r²SCAN gives diffusion of the pair of substitutional S and a vacancy on Si sites along the (011) twin boundary in MnP-type NiSi (remark: not checked against measurements) a segregation energy relative to the same defect in bulk NiSi (negative = favourable) of -0.28 eV.
r2SCAN+rVV10//rev-vdW-DF2 gives the reaction Si3H8* → SiH3SiH2* + SiH3* on Ni-terminated δ-Ni2Si(100) (axes b < a < c) precovered with 5.7 Cl per nm² (supercell area of 1.05 nm²) (remark: the same calculation in rev-vdW-DF2 missed its lab check on clean surfaces' barriers; only an estimate, as no saddle converged) a TS energy vs. gas-phase reactant of -1.18 eV.
rev-vdW-DF2 predicts that an ordered monolayer of the phosphonic acid C11H23O3P (R-PO(OH)2 → RPO3H* + ½ H2, R = undec-10-enyl) on bare Cu(100) (5.26 molecules per nm², 2 per cell) (remark: not checked against measurements) has a bare-substrate work function of 4.81 eV.
DD-r2SCAN predicts that the V_Cd-V_Cd complex in zinc-blende CdTe (space group F-43m) (minimum-energy configuration at every charge state) (remark: the pair may not be bound; not checked against measurements) has a (2−/3−) level relative to the valence band maximum of 1.29 eV, a pressure coefficient of the energy separation from the VBM up to the (-2/-3) level of -74 meV/GPa and a linear pressure coefficient of E_CBM − ε(-2/-3) of 158 meV/GPa.